Calculated properties

formula, symmetry, method, result
Ti₂GeSi₃, Aem2, r²SCAN, average DOS within approximately ±0.4 eV of the Fermi level 0.703 states/eV per atom
SrCu₃Ru₄O₁₂, Im3̄, GGA-PBEsol, average DOS within approximately ±0.4 eV of the Fermi level 0.803 states/eV per atom; maximum spin magnetic moment on a single atom 0.000 Bohr magnetons